free-standing (101) slab of tetragonal (P42/nmc) HfO2 with 6 cation layers, indexed on a 3.6 × 3.6 × 5.2 Å cell, bare, doped with 1 N for O and 1 F for O per 45 Å² cell, dopants in the outermost cation layer by one-shot HSE06 on r2SCAN+rVV10 orbitals and geometries (remark: not checked against measurements; the doped film is only metastable; the k-mesh can miss a band edge) → IE (dopant-side face) 7.50 eV, IE (face away from the dopants) 7.80 eV, electron affinity (E_vac − EC), near-dopant face 1.69 eV, electron affinity of the far surface 2.00 eV, calculated band gap (counting any surface states) 5.8 eV
a free-standing (110) film of 12 cation layers cut from monoclinic (P21/c) Hf0.5Zr0.5O2, Hf and Zr in alternate planes, bare by r2SCAN+rVV10 (remark: the same calculation in HSE06 missed its lab check; the k-mesh can miss a band edge) → ionisation energy from the bulk band edge (face with the higher vacuum level) 6.22 eV, ionisation potential from the bulk valence band maximum at the lower-vacuum-level face 6.11 eV
free-standing wurtzite (P6_3mc) AlN(11-20) slab with 5 cation layers, clean surface by HSE06 on r2SCAN+rVV10 geometries (remark: this method missed its lab check; the k-mesh can miss a band edge) → IP (bulk VBM, average of both sides) 6.81 eV
free-standing (-111) slab of monoclinic (P21/c) ZrO2 with 5 cation layers, HCl uptake: 3 per 44 Å² per face by r2SCAN+rVV10 (remark: not checked against measurements; sensitive to the arrangement of H; the k-mesh can miss a band edge) → ionization energy averaged over both surfaces 8.12 eV, electron affinity χ (two-surface average) 4.58 eV, calculated band gap (counting any surface states) 3.5 eV
a free-standing (100) film of 6 cation layers cut from θ (C2/m) Al2O3, indexed on a 11.8 × 2.9 × 5.6 Å cell, at -2% biaxial strain, bare by HSE06 on r2SCAN+rVV10 geometries (remark: not checked against measurements; the k-mesh can miss a band edge) → ionization energy averaged over both surfaces 8.03 eV, electron affinity χ (two-surface average) 1.59 eV, calculated band gap (counting any surface states) 6.4 eV
free-standing wurtzite (P6_3mc) ZnO(11-20) slab with 10 cation layers, HF uptake: 3 per 29 Å² per face by r2SCAN+rVV10 (remark: the same calculation in HSE06 missed its lab check; sensitive to the arrangement of H; the k-mesh can miss a band edge) → IP (bulk VBM, average of both sides) 6.81 eV
anatase TiO2 (101) (bulk I41/amd, free-standing slab, 4 cation layers), 2×1 surface supercell (39 Å²), each surface carrying 2 substitutional NH on O sites by r2SCAN+rVV10 (remark: not checked against measurements; sensitive to the arrangement of H; the k-mesh can miss a band edge) → ionization energy averaged over both surfaces 6.23 eV, electron affinity χ (two-surface average) 3.79 eV, calculated band gap (counting any surface states) 2.4 eV
free-standing α-Ga2O3(01-12) slab (corundum, R-3c) with 4 cation layers, hkl relative to a 5.0 Å × 5.0 Å × 13.4 Å cell, unpassivated by HSE06 on r2SCAN+rVV10 geometries (remark: not checked against measurements; the k-mesh can miss a band edge) → ionization energy averaged over both surfaces 7.65 eV, electron affinity χ (two-surface average) 3.63 eV, calculated band gap (counting any surface states) 4.0 eV